Simulation summary

bare TiN(100), reaction [C4H9S]* + Mo(CO)6 → [C4H9S]Mo(CO)5* + CO at a full inhibitor layer of butanethiol (bound by BuSH → C4H9S* + ½ H2; 5.6 per nm²), less one molecule per cell,, 1.78 nm² cell by r²SCAN+rVV10 (remark: an unconfirmed saddle; the reference layer relaxed to a lower form) -> QTAIM charge of the reacting S atom at the transition state -0.55 e, QTAIM charge of the reacting Mo atom at the transition state 1.48 e, QTAIM charge of the reacting C atom at the transition state 1.01 e